Formula	Symmetry	Case	Method	Remark	Result
GaSCl	Amm2	(001) in-plane biaxial strain of +0.75%	DFT-LDA	doubtful: it relaxed to a cell whose proportions differ from the given one's by over 8%	E_strain 0.440 meV/atom; average in-plane stress (tensile positive) 0.631 GPa
AgPtCuAl5	P4mm	-1.5% uniaxial strain along [001]	SevenNet-l3i5 (machine-learned potential)	-	E_strain 0.673 meV/atom; stress along the uniaxial loading direction (positive for tension) -0.929 GPa
ZrPd2Cu	I4/mmm	(110) in-plane biaxial strain of -3%	SevenNet-l3i5 (machine-learned potential)	-	E_strain 20.13 meV/atom; average in-plane stress (tensile positive) -6.382 GPa
HfZrTi2Se8	-	ultrathin sheet, uniaxial strain of +1% in the sheet plane, transverse to the shortest primitive vector, no Poisson relaxation	DFT (PBEsol)	-	E_strain 0.622 meV/atom; in-plane uniaxial stress (+ tensile, − compressive) 0.718 N/m
In3GaAl4SbAs7	Pm	(100) in-plane biaxial strain of +1.2%	DFT (PBEsol)	-	E_strain 2.286 meV/atom; average in-plane stress (tensile positive) 1.213 GPa
Sn2Ge5Te7	R-3m	[0001] axis strained uniaxially by -1%	r2SCAN meta-GGA	-	E_strain 0.625 meV/atom; stress along the uniaxial loading direction (positive for tension) -0.622 GPa
InGa2	I4/mmm	+3% biaxial strain in the (001) plane, other dimensions held	r2SCAN meta-GGA	doubtful: the k-mesh, or the interpolation on it, may be too coarse	E_strain 13.21 meV/atom; average in-plane stress (tensile positive) 2.853 GPa
Ta4N5	I4/m	[100] axis strained uniaxially by -3%	CHGNet 0.3.0 (machine-learned potential)	-	E_strain 4.413 meV/atom; stress along the uniaxial loading direction (positive for tension) -4.202 GPa